DFT (r2SCAN) gives an In atom (bonded to 5 O; 3.23 Å from the defect) at an O vacancy (charge 0; the missing O was bonded to 3 In; nearest metals In at 1.7 Å, In at 1.8 Å, In at 2.1 Å, Zn at 3.1 Å and In at 3.2 Å) in amorphous InGaZnO4 (a-InGaZnO4) (remark: not checked against measurements; a learned potential made the glass; with the core hole its sign may differ) an In 1s binding energy shift in the initial-state approximation, relative to the In mean in the pristine film of -0.19 eV and an initial-state In 1s core-level binding energy shift relative to the same atom in the defect-free structure of -0.02 eV.
HSE06-D3//r2SCAN+rVV10 gives TaF5 adsorbed on α-cristobalite SiO2(101) with 4.9 single silanols per nm² (coverage 0.61 per nm², intact) (remark: the same calculation in r2SCAN+rVV10 missed its lab check; counts from the monomer, though the vapour can be largely dimers) an adsorption energy, defined as E(adsorbate/surface) − E(surface) − E(free adsorbate) of -1.32 eV.